Calculated properties

Q: What does r²SCAN+rVV10 give for the reaction Hf(NMe2)4 → C8H23HfN4* + H* (by C-H scission; Hf(NMe2)4 = tetrakis(dimethylamido)hafnium) at a full inhibitor layer of butanoic acid (bound by nPrCOOH → C4H7O2* + ½ H2; 6.3 per nm²), less one molecule per cell, on bare Ru(0001) surface (1.57 nm² of surface per supercell)?
A: The reacting C-H distance at the transition state is 2.21 Å, the reacting H-Ru distance at the transition state is 3.06 Å and the reacting C-Ru distance at the transition state is 3.76 Å.

Q: What does r²SCAN+rVV10 give for the reaction HfCp(NMe2)3 → C11H22HfN3* + H* (by C-H scission; HfCp(NMe2)3 = (cyclopentadienyl)tris(dimethylamido)hafnium) at a full inhibitor layer of benzaldehyde (bound by benzaldehyde → C7H5O* + ½ H2; 2.0 per nm²), less one molecule per cell, on bare W(110) (1.48 nm² cell) (remark: an unconfirmed saddle)?
A: The reacting C-H distance at the transition state is 1.54 Å, the reacting H-W distance at the transition state is 1.83 Å and the reacting C-W distance at the transition state is 2.31 Å.

Q: What does r²SCAN+rVV10 give for the reaction Hf(NMe2)4 → C8H23HfN4* + H* (by C-H scission; Hf(NMe2)4 = tetrakis(dimethylamido)hafnium) at a full inhibitor layer of (dimethylamino)trimethylsilane (bound by SiMe3(NMe2) → SiC5H14N* + ½ H2; 1.8 per nm²), less one molecule per cell, on bare Pt(111) surface (1.67 nm² of surface per supercell)?
A: The reacting C-H distance at the transition state is 1.61 Å, the reacting H-Pt distance at the transition state is 1.61 Å and the reacting C-Pt distance at the transition state is 3.19 Å.

Task: estimate the r²SCAN+rVV10 result for the reaction Hf(OtBu)4 → C16H35HfO4* + H* (by C-H scission; Hf(OtBu)4 = tetrakis(tert-butoxo)hafnium) at a full inhibitor layer of ethanol (bound by EtOH → C2H5O* + ½ H2; 4.7 per nm²), less one molecule per cell, on bare Cu(111) (1.48 nm² cell) (remark: the inhibitors move aside, over an unknown barrier).
Answer: reacting C-H distance at the transition state 1.82 Å, reacting H-Cu distance at the transition state 1.89 Å and reacting C-Cu distance at the transition state 2.14 Å

Task: estimate the r²SCAN+rVV10 result for the reaction Ru(EtCp)2 → C14H17Ru* + H* (by C-H scission; Ru(EtCp)2 = bis(ethylcyclopentadienyl)ruthenium) at a full inhibitor layer of (dimethylamino)trimethylsilane (bound by SiMe3(NMe2) → SiC5H14N* + ½ H2; 2.0 per nm²) on bare Mo(110) (1.54 nm² cell) (remark: the inhibitors move aside, over an unknown barrier).
Answer: reacting C-H distance at the transition state 1.47 Å, reacting H-Mo distance at the transition state 1.86 Å and reacting C-Mo distance at the transition state 2.34 Å

Task: estimate the r²SCAN+rVV10 result for the reaction Hf(NMe2)4 → C8H23HfN4* + H* (by C-H scission; Hf(NMe2)4 = tetrakis(dimethylamido)hafnium) at a full inhibitor layer of (dimethylamino)trimethylsilane (bound by SiMe3(NMe2) → SiC5H14N* + ½ H2; 2.0 per nm²) on bare Co(0001) surface (1.47 nm² of surface per supercell) (remark: an unconfirmed saddle; the inhibitors move aside, over an unknown barrier).
Answer: reacting C-H distance at the transition state 1.75 Å, reacting H-Co distance at the transition state 1.62 Å and reacting C-Co distance at the transition state 2.31 Å